Simulation summary

Crystal & Symmetry & System & Functional & Remark & Result \\
\hline
orthorhombic disilicon dinitride oxide & Cmc21 & nickel substituting for silicon (Ni_{Si}), charge -2, spin 1, about C1 symmetry, nucleus: Si with 1 O at 1.65 Å and 3 N at 1.65 to 1.75 Å, 3.04 Å from the atom with the most spin & DD-PBE0 on HSE06 geometries & the isotropic part lacks core polarization & ²⁹Si isotropic hyperfine coupling constant 2.03 MHz; anisotropic part b of the silicon-29 hyperfine interaction (where A∥ = a + 2b) 0.40 MHz \\
In vacancy near the In-terminated InAs(001)/HfO2 interface & - & 0.2 Å into the InAs from interface 2, the lower cation-terminated (001) face of InAs against HfO2, at a site bonded to 2 As + 3 O, Fermi level at the VBM of InAs, against tetragonal In & r²SCAN & one site in one model; includes a wider rearrangement of the stack; the defect moves or rebonds away from this site; not converged with the cell's size; not checked against measurements & defect formation energy in charge state +1 2.07 eV; defect formation energy in charge state -3 3.30 eV \\
AlCl2* + NiCl2* → AlCl3* + NiCl* on Ni2Al3(10-11) (Al termination) & - & - & r2SCAN+rVV10//rev-vdW-DF2 & this method puts whole depositions too far uphill & reaction energy with each species adsorbed separately -0.36 eV \\
sapphire (alumina) & - & tungsten interstitial (W_{i}), total spin moment of 1 μB in the +3 charge state and 2 μB in the +2 charge state, with a metastable structure in the +3 charge state & r²SCAN & one charge is never the lowest (negative U); the same atoms are lower as another defect; from an extrapolated curve; such barriers missed their lab check, and real ones can be far lower & classical barrier for hole capture at charge state +2 (configuration-coordinate diagram) 0.39 eV \\
C on O's site with added F near the interface of amorphous Al2O3 on amorphous InGaZnO4 & - & 1.2 Å into the amorphous InGaZnO4 from interface 1 & HSE & one site in one model; includes a wider rearrangement of the stack; an unsure charge correction; its depth differs with its charge; not checked against measurements & energy change on passivation, atoms exchanged with F2 molecules, Fermi level at midgap of amorphous InGaZnO4 (negative if exothermic) -2.54 eV; reaction energy for passivating the defect with HF and liberating 1/2 H2, Fermi level at the middle of the amorphous InGaZnO4 band gap (exothermic negative) 0.36 eV \\
hexagonal tantalum disilicide & P6222 & beryllium impurity atoms dissolved, element-rich limits at μi = μi(pure element) or where a vacancy formation energy reaches zero, other compounds neglected & optB86b-vdW on r2SCAN geometries & not checked against measurements & Ta-rich equilibrium activation enthalpy of interstitial diffusion, with its most stable site as the zero of energy 3.64 eV; Si-rich equilibrium activation enthalpy of interstitial diffusion, with its most stable site as the zero of energy 2.96 eV \\
otherwise hydrogen-terminated 4H-SiC(0001) surface with steps one bilayer high & - & reaction CH3Cl(g) → CH3* + Cl* (dissociative adsorption) at two neighbouring atoms of a step's edge (bare C and bare C), 2.62 nm² surface cell & rev-vdW-DF2//r2SCAN+rVV10 & not checked against measurements & adsorption energy prior to reaction, negative for binding -0.27 eV; E(product) − E(separated reactants) -2.83 eV \\
TiO2(001) (anatase, hydroxylated, terminal OH at 4.7 nm⁻²) & - & C atom (in C7H11NTi; bonded to 3 H and N; one of 2 alike) of the adsorbed product of the step O-H* + O-Ti(C5H5)(NMe2)2* → (O)2Ti(C5H5)(NMe2)* + HNMe2 (earlier: TiCp(NMe2)3 binds at O-H and loses NMe2 as HNMe2), at a coverage of 0.78/nm² & PBEsol ΔSCF on r2SCAN+rVV10 geometries & not checked against measurements; the real surface's full reconstruction is left out; the product may have lower forms & core-level C 1s binding-energy shift (relative to C bonded to 3 H and N in gaseous TiCp(NMe2)3) -0.11 eV \\
the gas-phase ligand exchange Mo(CH2CHCH2)Cp(CO)2 + AlI3 → MoCpI(CO)2 + Al(CH2CHCH2)I2 & - & - & ωB97M-V//ωB97X-D3(BJ) & - & Eckart tunnelling factor κ at 100 °C for the highest TS 1; Eckart tunnelling factor κ at 200 °C for the highest TS 1; Eckart tunnelling factor κ at 300 °C for the highest TS 1; Eckart tunnelling factor κ at 400 °C for the highest TS 1 \\
amorphous Ga-Zn oxide (Ga:Zn = 1:5) & - & O atom (bonded to 1 Ga and 2 Zn; 2.64 Å from the defect) at an O vacancy holding one H (charge +1; as H on metal; the missing O was bonded to 2 Ga and 1 Zn; nearest metals Ga at 1.9 Å, Ga at 2.0 Å, Zn at 2.6 Å, Zn at 3.0 Å and Zn at 3.4 Å) & r²SCAN & not checked against measurements; a learned potential made the glass; without the cell's charged background, about 0.2 eV higher per unit of positive charge; with the core hole its sign may differ & initial-state chemical shift of the O 1s binding energy from its mean in the defect-free film 0.08 eV; initial-state oxygen 1s core-electron binding energy minus that of the same atom without the defect 0.26 eV \\
gaseous La(OAc)3 & - & name: tris(acetato)lanthanum & binary-encounter-Bethe (BEB) theory on G0W0 levels//ωB97X-D3(BJ) & not checked against measurements & total electron ionization cross section at 12 eV 0.498 Å²; total electron ionization cross section at 15 eV 2.59 Å²; total electron ionization cross section at 20 eV 8.04 Å²; total electron ionization cross section at 30 eV 16.8 Å²; total electron ionization cross section at 50 eV 25.3 Å²; total electron ionization cross section at 70 eV 27.9 Å² \\
HF2⁻-induced splitting of Si(OSiH3)F2-OSiH3 (SiO2 model cluster) at its Si–O bond under aqueous conditions & - & 1 further explicit water, etchant at 1 mol/L, a second alternative to the lowest path found, associative path & ωB97M-V/SMD//B3LYP-D4 & this method missed its lab check; with so few waters the barrier may be far off & largest free energy barrier at 25 °C measured from the reactants or any preceding minimum 41.2 kJ/mol \\
(Na, F) co-substituted perovskite BaTiO3 (1 Na on Ba sites and 1 F on O sites per 8 formula units) & - & lowest-energy configuration in the search, zero-stress geometry, symmetry Cm & LDA & not checked against measurements; functionals give different space groups & calculated energy gap 1.94 eV \\
reaction Ru(Me-amd)2(CO)2* → Ru(CH3NC(CH3)NCH2)(Me-amd)(CO)2* + H* on Ru(0001) & - & Me-amd: N,N'-dimethylacetamidinate & RPBE//rev-vdW-DF2 & this method puts whole depositions too far uphill & reaction energy with each species adsorbed separately -0.42 eV \\
gaseous Te(tBu)Cl & - & name: (tert-butyl)chlorotellurium & G0W0@ωB97X-D3(BJ)//ωB97X-D3(BJ) & not checked against measurements & binding energy of occupied level 14, counted from the highest, with levels of like energy grouped 24.9 eV; binding energy of occupied level 15, counted from the highest, with levels of like energy grouped 25.8 eV \\
Ni5 cluster adsorbed on clean TiC(100) & - & lowest-lying isomer found, unreacted with the support & r2SCAN+rVV10 & this method missed its lab check & binding energy per atom relative to isolated adatoms (positive = bound) 0.72 eV; detachment energy of one atom to an isolated adatom 0.81 eV; E_form per atom (vs. bulk metal) 0.87 eV; Eb = (E_slab + n E_atom − E_cluster/slab)/n 3.97 eV; energy to split into supported clusters of 3 and 2 atoms 1.58 eV \\
HBr adsorbed on bare Re(0001) & - & coverage 0.95 per nm², reacted: split into Br (on Re) and H (on Re), 1 Br-H bond opened & r2SCAN+rVV10 & this method missed its lab check; other products may be lower & reactive adsorption energy from the gas (negative if exothermic) -2.99 eV \\
tungsten (110) surface with a half-monolayer (2×1) oxygen overlayer in threefold hollow sites, after adsorption of 10.6 chlorine atoms per square nanometer & - & reaction HCl(g) → Cl(surface) + 1/2 H2(g), 1.13 nm² surface cell & rev-vdW-DF2//r2SCAN+rVV10 & r2SCAN+rVV10 missed its lab check; a rebuilt layer, which a real surface needn't reach & mean ΔE_rxn from zero up to this coverage -0.71 eV \\
the gas-phase dissociative ionization e⁻ + CoCl2(thf) → CoCl(thf) + Cl⁺ + 2 e⁻ & - & thf: tetrahydrofuran & r2SCAN-D4//ωB97X-D3(BJ) & not checked against measurements & Eth (thermochemical, 0 K) 16.85 eV \\
indium gallium oxide (amorphous, 3 In per 1 Ga) & - & H atom (neighbours Ga at 1.56 Å (which has 3 O), In at 2.36 Å (5 O), In at 2.39 Å (5 O); nearest O at 2.52 and 2.57 Å) at an O vacancy holding two H (charge +2; as one H on metal and a hydroxyl; the missing O was bonded to 2 In and 2 Ga; nearest metals Ga at 1.8 Å, In at 2.4 Å, Ga at 2.4 Å, In at 2.4 Å and Ga at 3.4 Å) & r²SCAN & such values missed their lab check, which had only other elements; a learned potential made the glass & ²H quadrupole coupling constant C_Q 0.079 MHz; quadrupolar asymmetry parameter ηQ 0.18 \\
Ni at the Σ3 (112)[1-10] symmetric tilt grain boundary in fcc Rh & - & 1.41 solute atoms per nm² & GGA-PBEsol & the same calculation in r2SCAN missed its lab check & segregation energy at the most stable site, relative to the most stable site in bulk Rh (negative = bound) -0.18 eV \\
clean Al(111) surface & - & band of the C-C stretch of CH bonded to two C (mixed with the bend of CH bonded to two C; the highest in wavenumber of 4 such; one mode per cell) at the reacting site after the step RuCp2 → Ru(C5H5)* + C5H5*, cell area 1.1 nm² & GGA-PBEsol & not checked against measurements; the product may have lower forms & IR intensity per cell with the field normal to the surface 0.0 km/mol \\
amorphous In-Ga-Zn oxide (In:Ga:Zn = 3:1:2) & - & O atom (bonded to 2 In, 1 Ga and 1 Zn; 3.43 Å from the defect) at an O vacancy (charge +2; the missing O was bonded to 4 In; nearest metals In at 2.3 Å, In at 2.4 Å, In at 2.5 Å, In at 2.6 Å and Ga at 3.5 Å) & r²SCAN & such values missed their lab check; a learned potential made the glass & ¹⁷O quadrupole coupling constant (C_Q) 2.47 MHz; quadrupolar asymmetry parameter ηQ 0.59 \\
clean Cu(111) surface & - & surface Cu atom (bonded to 9 Cu, and to N of the adsorbate; 0.2 Å above the adsorbate-free surface's top heavy atom) beside intact adsorbed (3-aminopropyl)triethoxysilane, at a coverage of 0.67/nm² & r2SCAN ΔSCF on r2SCAN+rVV10 geometries & its lab check passed, but had no case like this & Cu 2p3/2 binding energy (referenced to the Fermi level, calibrated to one measured line) 932.52 eV; Cu 2p3/2 core-level shift with respect to the substrate line -0.28 eV; initial-state contribution to the Cu 2p3/2 core-level shift relative to the substrate peak -0.21 eV; final-state component of the Cu 2p3/2 CLS (referenced to the substrate line) -0.07 eV \\